Computed values

A Pd-on-vanadium substitution in A15 V₃Pt (space group Pm3̄n) (1 in 24) was studied in vdW-DF2 (remark: doubtful: it includes the strain energy of another functional's geometry), where its ΔE_sub equals 0.38 eV. A Cd-on-Au substitution in Zr₂PdAu (space group P4/mmm) (1 in 8) was studied in optB88-vdW (remark: doubtful: it includes the strain energy of another functional's geometry), where its ΔE_sub equals 1.12 eV. Within MACE-MPA-0 (machine-learned potential), a W-on-Ta substitution in MgTiTa (space group P4/nmm) (1 in 8) is found to have a ΔE_sub of -0.20 eV. Within optPBE-vdW, a Pb-on-In substitution (site 3 of 3) in Ba₂Mg₃In₄Al (space group P4̄m2) (1 in 16) (remark: doubtful: it includes the strain energy of another functional's geometry) is found to have a ΔE_sub of -0.08 eV. A Li-on-Zn substitution (6-fold site) in TaZn₂ (space group P6₃/mmc) (1 in 24) was studied in r2SCAN+SOC (remark: doubtful: it includes the strain energy of another functional's geometry), where its ΔE_sub equals 0.88 eV. A Hf-on-Nb substitution (next to 13 Nb and 1 Pd) in Nb₂Pd (space group P4/nmm) (1 in 16) was studied in r²SCAN, where its ΔE_sub equals 0.37 eV. Within GGA-PBEsol, an In-on-Ge substitution in MgLa₂GeO₆ (space group R3̄) (1 in 4) is found to have a ΔE_sub of 3.70 eV. Within vdW-DF3-opt1, a Si-on-Bi substitution in Pd₂AuBi (space group Fm3̄m) (1 in 8) (remark: doubtful: it includes the strain energy of another functional's geometry) is found to have a ΔE_sub of -0.58 eV.